With DFT-r2SCAN, we obtain for the (1 1 -1) Au2PdF8 surface [P21/c, no. 14] (half a plane of F termination above F (out of AuF), Au (out of AuF), half a plane of F and F, from the bulk band edges) an ionization potential (IP) of 8.7 eV.
Calculations on the (1 3 2) BeCd4Te5 surface [I-4, no. 82] (Te termination above Cd4BeTe3, from the bulk band edges) with r2SCAN+rVV10 yield an ionization potential (IP) of 5.5 eV.
Calculations on the (1 1 0) Ag2GeTe2S surface [Cmc21, no. 36] (GeTeS termination above Ag, from the bulk band edges) with r2SCAN+rVV10 yield an ionization potential (IP) of 5.2 eV.
With DFT-HSE06, we obtain for the (0 0 1) Zn2O5S surface [C2/m, no. 12] (O termination above S, from the bulk band edges) an ionization potential (IP) of 9.6 eV.
With DFT-HSE06, we obtain for the (1 1 0) ordered In0.125Ga0.875As surface [F-43m, no. 216] (Ga4As4 termination above InGa3As4, from the bulk band edges) an ionization potential (IP) of 5.3 eV.
With r2SCAN+U, we obtain for the (01-12) VSiF6 surface [R-3, no. 148] (F termination above 2 F, from the bulk band edges) an ionization potential (IP) of 5.8 eV.
With DFT-HSE06, we obtain for the (2-1-15) InSiS3 surface [P-31m, no. 162] (S (out of In2S6) termination above 3 S (out of In2S6), Si, In2S3 (out of In2S6), Si, Si, In2S5 (out of In2S6) and Si, from the bulk band edges) an ionization potential (IP) of 7.3 eV.
With DFT-r2SCAN, we obtain for the (1 0 1) RuCuF7 surface [Imma, no. 74] (2 F termination above 2 F and 2 F, from the bulk band edges) an ionization potential (IP) of 8.7 eV.
Calculations on the (0 0 1) BaGe2P2 surface [P42mc, no. 105] (Ba termination above 2 Ge, from the bulk band edges) with DFT-r2SCAN yield an ionization potential (IP) of 2.9 eV.
Calculations on the (1 0 1) RuRb2O4 surface [Pnma, no. 62] (2 O termination above Rb, from the bulk band edges) with DFT-HSE06 yield an ionization potential (IP) of 5.1 eV.
With DFT-r2SCAN, we obtain for the (4 0 -1) Cr5InSe8 surface [Cm, no. 8] (Se termination above Cr, Se, 2 Se, Cr and In, from the bulk band edges) an ionization potential (IP) of 5.6 eV.
With DFT-r2SCAN, we obtain for the (001) surface of ScVO4 [Cmcm] (ending in half a plane of Sc over O, from the bulk band edges) an ionization potential (IP) of 6.9 eV.
With r2SCAN+rVV10, we obtain for the (0 0 1) CuO2F3 surface [P2/m, no. 10] (O termination above O, from the bulk band edges) an ionization potential (IP) of 7.1 eV.
With DFT-r2SCAN, we obtain for the (001) surface of Sr2Cu(PO4)2 [C2/m] (ending in O over O and Sr, from the bulk band edges) an ionization potential (IP) of 6.2 eV.
With DFT-HSE06, we obtain for the (1 0 1) ZrS surface [I41md, no. 109] (half a plane of S termination above Zr, from the bulk band edges) an ionization potential (IP) of 3.7 eV.
With DFT-HSE06, we obtain for the (101) surface of SrAgSeF [P4/nmm] (ending in Se over AgF, from the bulk band edges) an ionization potential (IP) of 5.8 eV.